Simulation summary

Sc2S2Te [P-3m1] | DFT-PBEsol | bulk modulus: 73 GPa